[GGA-PBEsol] tetragonal Heusler MnRh2Sb: magnetic moment per atom = 1.0 μ_B/atom